Calculated properties

formula & symmetry & method & remark & result & experiment \\
\hline
cubic Fr$_{3}$CoH$_{6}$ & Fm-3m & r²SCAN shifted to the HSE06 gap & - & direct absorption edge (α = 10 μm⁻¹) 5.83 eV; optical absorption coefficient for vertical transitions at a wavelength of 589 nm 0.00 per μm; η$_{max}$ of an ideal 0.5 μm thick solar cell (direct transitions only) 0.0 % & - \\
SrMgZnAl2 & Imm2 & DFT (r2SCAN) & - & C44 42.2 GPa; C55 40.7 GPa; C66 35.7 GPa & - \\
tetragonal Sr$_{2}$ZnO$_{2}$Br$_{2}$ & I4/mmm & r²SCAN+rVV10 & - & average volume per atom 19.5 Å³ per atom & - \\
hexagonal Ti$_{6}$In$_{2}$Ge & P-62m & DFT (r2SCAN) & - & average Bader volume of Ti 14.1 Å3; average Bader volume of In 28.3 Å3; average Bader volume of Ge 23.7 Å3 & - \\
tetragonal V$_{5}$Ge$_{2}$As & I4/mcm & DFT (r2SCAN) & - & imaginary part of the interband dielectric function at 3 eV 13; imaginary part of the interband dielectric function at 5 eV 9.7 & - \\
Sc5MgPd4 & P4/mmm & DFT (r2SCAN) & metallic, and in good metals electrons carry most of the heat & bulk-to-shear modulus ratio 2.48; compressional wave velocity 4.79 km/s; transverse sound velocity 2.45 km/s; average speed of sound 2.75 km/s; Debye temp. 307 K; lower limit of lattice thermal conductivity 0.76 W/mK & - \\
triclinic TlMnGe$_{2}$Cl$_{8}$ & P-1 & r²SCAN+U+rVV10 & - & average volume per atom 27.1 Å³ per atom & - \\
orthorhombic SrZnOSe & Pnma & r²SCAN + SOC & - & magnitude of the valence-band spin splitting 0.00 meV; spin-splitting parameter α of the valence band 0.00 eV Å; spin splitting Δ$_{CB}$ 0.00 meV; conduction-band spin-splitting constant α 0.00 eV Å & - \\
C10H8AgN2O10V4 & P-1 & r²SCAN+rVV10 & - & bulk modulus −V(∂P/∂V) 25.0 GPa & - \\
HoD3-type yttrium trihydride & - & GW (G₀W₀@HSE06) & - & theoretical min. direct gap 1.18 eV; quasiparticle residue at the top of the valence band 0.80; QP weight at the CBM 0.82 & band gap = 2.45 eV \\
monoclinic C$_{2}$I$_{2}$F$_{4}$ & P2$_{1}$/c & r²SCAN+rVV10 shifted to the HSE06 gap & - & direct absorption edge (α = 1 μm⁻¹) 4.08 eV; theoretical excess of the optical onset over the energy gap 0.05 eV; direct absorption edge (α = 10 μm⁻¹) 4.12 eV; optical absorption coefficient for vertical transitions at a wavelength of 589 nm 0.00 per μm; η$_{max}$ of an ideal 0.5 μm thick solar cell (direct transitions only) 0.0 % & - \\
rhombohedral HfH$_{2}$S & R3m & DFT (r2SCAN) & - & mean net atomic charge of Hf from Bader analysis 2.15 e; mean net atomic charge of H from Bader analysis -0.53 e; mean net atomic charge of S from Bader analysis -1.09 e & - \\
orthorhombic Ba$_{3}$Pd$_{3}$In & Cmcm & DFT (r2SCAN) & - & volume-normalized absorption cross section of a small nanosphere in water (400–700 nm) 25 μm²/μm³; volume-normalized absorption cross section of a small nanosphere in water (700–1350 nm) 8.0 μm²/μm³ & - \\
tetragonal Ca$_{2}$Cu$_{4}$As$_{3}$P & P-4m2 & DFT (r2SCAN) & - & minimum copper–arsenic bond distance d$_{min}$ 2.38 Å; minimum copper–phosphorus bond distance d$_{min}$ 2.42 Å; minimum calcium–arsenic bond distance d$_{min}$ 3.12 Å & - \\
trigonal W$_{3}$MoTe$_{6}$Se$_{2}$ & P3m1 & r²SCAN+rVV10 & - & bandgap pressure coefficient α$_{P}$ 33.3 meV/GPa; theoretical hydrostatic deformation potential of the gap (dE_g/dlnV) -1.16 eV; theoretical volume deformation potential of the minimum direct band gap -1.16 eV; bulk modulus −V(∂P/∂V) 34.9 GPa & - \\
tetragonal YPd$_{9}$Zn$_{2}$ & P4/mmm & DFT (r2SCAN) & - & reflectance at 450 nm 62 %; reflectance at 550 nm 55 %; reflectance at 633 nm 52 %; reflectance at 650 nm 52 % & - \\